subsurface boron occupying an interstitial position in Si-terminated CoSi2(111), 2.0 B/nm², most stable site at depth ≤ 2.58 Å / rev-vdW-DF2 (remark: metastable, as a structure with a displaced host atom lies over 1 eV lower) / largest displacement of a host atom: 0.68 Å / strain energy of the host lattice: 1.10 eV
interstitial N atom beneath the Ru(10-10) surface, 1.4 N atoms/nm², lowest-energy site 2.15–4.3 Å below the surface / rev-vdW-DF2 / largest displacement of a host atom: 0.19 Å / strain energy of the host lattice: 0.85 eV
interstitial N atom beneath the Pt(111) surface, most favorable subsurface site in the 2.15–4.3 Å depth range for the most weakly adsorbed atom at a coverage of 4.2 N atoms per nm² (2 per supercell), the rest left on the surface / rev-vdW-DF2 / largest displacement of a host atom (in the cell, from all its N atoms together): 0.28 Å / strain energy of the host lattice (in the cell, from all its N atoms together): 1.40 eV
surface-bound F atom on a slab of CoAl(110) with Al and Co in the top layer, 1.5 F/nm², most stable site / rev-vdW-DF2 / largest displacement of a host atom: 0.11 Å / strain energy of the host lattice: 0.12 eV